According to r²SCAN, Y2Cu3AuGa4 (P-4m2) has an incompressibility of 106 GPa.
According to r²SCAN, Ba2Gd(BO3)2Cl (P21/m) has an incompressibility of 74 GPa.
According to r²SCAN, Sr3CuNb2O9 (C2/m) has an incompressibility of 145 GPa.
At the r²SCAN level, NbMnFeGa (F-43m) shows an incompressibility of 145 GPa.
At the r²SCAN level, Hf5TaRu6 (Immm) shows an incompressibility of 218 GPa.
At the r²SCAN+rVV10 level, Ca2BiAs2 (P4/mbm) shows an incompressibility of 55 GPa.
At the r²SCAN level, MgPd2 (Pnma) shows an incompressibility of 128 GPa.
According to r²SCAN+rVV10, C8H10K2N2Zn (C2/c) has an incompressibility of 11 GPa.
At the r²SCAN+U level, NiCoP2O7 (C2) shows an incompressibility of 147 GPa.
At the r²SCAN level, La6C2O2N (C2/m) shows an incompressibility of 85 GPa.
At the r²SCAN+rVV10 level, CsBiCl14 (P1) shows an incompressibility of 8 GPa.
According to r²SCAN, BaMg (Pm-3m) has an incompressibility of 17 GPa.
At the r²SCAN level, TiZnIn2 (P4/mmm) shows an incompressibility of 94 GPa.
According to r²SCAN+rVV10, HgCd4Te5 (R3m) has an incompressibility of 43 GPa.
At the r²SCAN level, CaSnTeO6 (P312) shows an incompressibility of 107 GPa.
According to r²SCAN, InRuO4 (P2/c) has an incompressibility of 188 GPa.
At the r²SCAN level, SrCa2IrO6 (P21/c) shows an incompressibility of 108 GPa.
At the r²SCAN level, CaAg2Sn (Pmmn) shows an incompressibility of 39 GPa.
According to r²SCAN, La2MgIr3Ge4 (P-4m2) has an incompressibility of 130 GPa.
According to r²SCAN, MnFeP2 (Pmn21) has an incompressibility of 98 GPa.
According to r²SCAN, NaGe3P3 (Pmc21) has an incompressibility of 33 GPa.
According to r²SCAN, MnCu3 (Pm-3m) has an incompressibility of 136 GPa.
According to r²SCAN, Ta3CoAl2C (Fd-3m) has an incompressibility of 229 GPa.
At the r²SCAN+U level, MgNi2O4 (Cm) shows an incompressibility of 179 GPa.